* La3Ga5O12 (Ia-3d): r²SCAN modulus of rigidity 76 GPa, elastic modulus (E) 197 GPa
* rock salt magnesium sulfide (Fm-3m): HSE calculated electronic band gap 3.81 eV